Computed values

CrO6Pb2Sb (C2/m, no. 12) by PET-OMat-S (machine-learned potential) => bulk elastic modulus 148 GPa